We ran rev-vdW-DF2 on W2Mo2SeTe7 (space group P3m1, No. 156) and found that its calculated smallest valence-to-conduction band gap at the same k-point is 0.699 eV. When ZnSiN2 (zinc silicon nitride) (space group R3m, No. 160) (biaxial ε∥ = -0.8%, (0001) plane) is calculated with PET-MAD-S 1.6+D3(BJ) (machine-learned potential), the mean atomic volume is 10.2 Å³/atom. We ran MACE-MPA-0 (machine-learned potential) on Ge9Si5 (space group R3m, No. 160) (biaxial ε∥ = -0.8%, (0001) plane) and found that its E(ε) − E(0) is 1.522 meV per atom and its average in-plane normal stress (+ tensile, − compressive) is -1.393 GPa. When LiInO2 (lithium indium oxide) (space group P4/nmm, No. 129) (+1.5% biaxial (001) strain at constant perpendicular cell length) is calculated with DFT (PBE), the calculated smallest valence-to-conduction band gap at the same k-point is 1.254 eV.